Calculated properties

Q: What does GGA-PBE give for CsGdZnSe₃ (Cmcm, orthorhombic)?
A: The magnetic moment is 0.00 μB per atom.

Q: What does r2SCAN+U+rVV10 give for KMnO₂ (Cmc2₁, orthorhombic)?
A: The magnetic moment is 0.00 μB per atom.

Q: What does r2SCAN+U give for Co2(PO4)(OH) (Cc)?
A: The magnetic moment is 0.00 μB per atom.

Task: estimate the r²SCAN result for Cs2MgF4 (I4/mmm).
Answer: magnetic moment 0.00 μB per atom